Computed values

Crystal  Space group  Case  Theory  Remark  Computed band gap [eV]
monoclinic Ca16BiSi7O31F  #6  -  PBE0  -  6.28
triclinic YBiAlRhO6  #2  -  DD-r2SCANH with spin-orbit coupling  -  3.30
monoclinic silver metaborate  #9  start: r²SCAN  GW (G0W0 from r2SCAN)  -  3.40
trigonal Zr6TlAl6C9Sb2  #164  -  DFT-r2SCAN  -  0.00
tetragonal LiBaPdAlS4  #82  -  DFT-HSE06  -  1.49
hexagonal Ca27SnC27Se8  #187  -  B3LYP  -  1.13
tetragonal TlTm3V4O16  #115  -  DFT-HSE06  4f levels left out  3.68
orthorhombic Zn2BeSe3  #36  -  DFT-r2SCAN  -  2.72
orthorhombic Al8O7Cl8  #25  -  DFT-HSE06  -  3.92
MgCrO4  R-3c  -  DFT-r2SCAN  -  2.76
monoclinic Bi2ZnSnO8  #15  -  DFT-HSE06  -  1.07
triclinic Gd9BiO15  #2  -  DFT-HSE06  -  4.62